DFT results

We ran r2SCAN on tetragonal Mg$_8$Ru (space group I4/mmm) and found that its principal EFG component V$_{zz}$ at the Ru site is -0.36 ×10²¹ V/m², its EFG asymmetry parameter η at the Ru site is 0.00, its Ru quadrupolar coupling constant C$_Q$ (absolute value) is 3.97 MHz and its highest ν$_{NQR}$(Ru) is 1.19 MHz. When SrPd4Cu2Ga (space group R-3m) is calculated with r2SCAN, the principal EFG component V$_{zz}$ at the Sr site is -8.08 ×10²¹ V/m², the EFG asymmetry parameter η at the Sr site is 0.00, the Sr quadrupolar coupling constant C$_Q$ (absolute value) is 59.6 MHz, the highest ν$_{NQR}$(Sr) is 9.93 MHz, the principal EFG component V$_{zz}$ at the Cu site is 2.02 ×10²¹ V/m² and the EFG asymmetry parameter η at the Cu site is 0.00. When triclinic K$_2$PbHgI$_6$ (space group P1) is calculated with r²SCAN+rVV10, the principal EFG component V$_{zz}$ at the Pb site is 21.1 ×10²¹ V/m² and the EFG asymmetry parameter η at the Pb site is 0.10. When orthorhombic Fr$_2$PdS$_2$ (space group Immm) is calculated with r²SCAN+rVV10, the principal EFG component V$_{zz}$ at the Fr site is -19.3 ×10²¹ V/m², the EFG asymmetry parameter η at the Fr site is 0.95, the principal EFG component V$_{zz}$ at the S site is -10.4 ×10²¹ V/m², the EFG asymmetry parameter η at the S site is 0.36, the S quadrupolar coupling constant C$_Q$ (absolute value) is 17.4 MHz and the highest ν$_{NQR}$(S) is 8.89 MHz. When Sr2MgIrO6 (space group I4/m) is calculated with r2SCAN, the principal EFG component V$_{zz}$ at the Sr site is -2.82 ×10²¹ V/m², the EFG asymmetry parameter η at the Sr site is 0.00, the Sr quadrupolar coupling constant C$_Q$ (absolute value) is 20.8 MHz, the highest ν$_{NQR}$(Sr) is 3.47 MHz, the principal EFG component V$_{zz}$ at the Mg site is 0.129 ×10²¹ V/m² and the EFG asymmetry parameter η at the Mg site is 0.00. When tetragonal Ba$_2$MgAl$_3$Ge$_4$ (space group P$\bar{4}$m2) is calculated with r2SCAN, the principal EFG component V$_{zz}$ at the Ba site is 2.38 ×10²¹ V/m², the EFG asymmetry parameter η at the Ba site is 0.36, the Ba quadrupolar coupling constant C$_Q$ (absolute value) is 13.6 MHz, the highest ν$_{NQR}$(Ba) is 6.94 MHz and the principal EFG component V$_{zz}$ at the Mg site is 0.00 ×10²¹ V/m². We ran r2SCAN on ZnAlCrS4 (space group Imma) and found that its principal EFG component V$_{zz}$ at the Zn site is 0.31 ×10²¹ V/m², its EFG asymmetry parameter η at the Zn site is 0.90, its Zn quadrupolar coupling constant C$_Q$ (absolute value) is 0.909 MHz, its highest ν$_{NQR}$(Zn) is 0.244 MHz, its principal EFG component V$_{zz}$ at the Al site is -0.171 ×10²¹ V/m² and its EFG asymmetry parameter η at the Al site is 0.04. When CuZn2Ta2O8 (space group C2/c) is calculated with r²SCAN+U, the principal EFG component V$_{zz}$ at the Cu site is 22.6 ×10²¹ V/m², the EFG asymmetry parameter η at the Cu site is 0.02, the Cu quadrupolar coupling constant C$_Q$ (absolute value) is 120 MHz, the highest ν$_{NQR}$(Cu) is 60.2 MHz, the principal EFG component V$_{zz}$ at the Zn site is 6.53 ×10²¹ V/m² and the EFG asymmetry parameter η at the Zn site is 0.35. When trigonal FrLiSnF$_6$ (space group P312) is calculated with r2SCAN, the principal EFG component V$_{zz}$ at the Fr site is -29.2 ×10²¹ V/m², the EFG asymmetry parameter η at the Fr site is 0.00, the principal EFG component V$_{zz}$ at the Li site is -0.03 ×10²¹ V/m², the EFG asymmetry parameter η at the Li site is 0.00, the Li quadrupolar coupling constant C$_Q$ (absolute value) is 0.029 MHz and the highest ν$_{NQR}$(Li) is 0.015 MHz. When Ni4Zn5 (space group I4/mmm) is calculated with r2SCAN, the principal EFG component V$_{zz}$ at the Ni site is 1.06 ×10²¹ V/m², the EFG asymmetry parameter η at the Ni site is 0.75, the Ni quadrupolar coupling constant C$_Q$ (absolute value) is 4.17 MHz and the highest ν$_{NQR}$(Ni) is 2.27 MHz. We ran r2SCAN on orthorhombic La$_2$NiPd (space group Amm2) and found that its principal EFG component V$_{zz}$ at the Ni site is 1.88 ×10²¹ V/m², its EFG asymmetry parameter η at the Ni site is 0.76, its Ni quadrupolar coupling constant C$_Q$ (absolute value) is 7.35 MHz, its highest ν$_{NQR}$(Ni) is 4.02 MHz, its principal EFG component V$_{zz}$ at the Pd site is 6.82 ×10²¹ V/m² and its EFG asymmetry parameter η at the Pd site is 0.86. When rhombohedral Pd$_3$Au$_2$Zn$_2$ (space group R$\bar{3}$m) is calculated with r2SCAN, the principal EFG component V$_{zz}$ at the Zn site is 4.16 ×10²¹ V/m², the EFG asymmetry parameter η at the Zn site is 0.00, the Zn quadrupolar coupling constant C$_Q$ (absolute value) is 12.3 MHz and the highest ν$_{NQR}$(Zn) is 3.68 MHz. When BaSrPdO4 (space group I4mm) is calculated with r2SCAN, the principal EFG component V$_{zz}$ at the Ba site is -2.94 ×10²¹ V/m², the EFG asymmetry parameter η at the Ba site is 0.00, the Ba quadrupolar coupling constant C$_Q$ (absolute value) is 16.7 MHz, the highest ν$_{NQR}$(Ba) is 8.37 MHz, the principal EFG component V$_{zz}$ at the Sr site is -1.06 ×10²¹ V/m² and the EFG asymmetry parameter η at the Sr site is 0.00. When monoclinic Ca$_8$Ag$_2$Al (space group C2/m) is calculated with r2SCAN, the principal EFG component V$_{zz}$ at the Ag site is -1.11 ×10²¹ V/m², the EFG asymmetry parameter η at the Ag site is 0.44, the principal EFG component V$_{zz}$ at the Al site is 0.59 ×10²¹ V/m², the EFG asymmetry parameter η at the Al site is 0.03, the Al quadrupolar coupling constant C$_Q$ (absolute value) is 2.09 MHz and the highest ν$_{NQR}$(Al) is 0.626 MHz. When monoclinic Sr$_2$CuAu$_6$Sn (space group C2/m) is calculated with r2SCAN, the principal EFG component V$_{zz}$ at the Sr site is 1.23 ×10²¹ V/m², the EFG asymmetry parameter η at the Sr site is 0.22, the Sr quadrupolar coupling constant C$_Q$ (absolute value) is 9.08 MHz, the highest ν$_{NQR}$(Sr) is 1.51 MHz, the principal EFG component V$_{zz}$ at the Cu site is -3.79 ×10²¹ V/m² and the EFG asymmetry parameter η at the Cu site is 0.29. When orthorhombic LaBe$_3$As$_3$ (space group Pnma) is calculated with r2SCAN, the principal EFG component V$_{zz}$ at the La site is 4.86 ×10²¹ V/m², the EFG asymmetry parameter η at the La site is 0.34, the La quadrupolar coupling constant C$_Q$ (absolute value) is 24.2 MHz and the highest ν$_{NQR}$(La) is 5.13 MHz.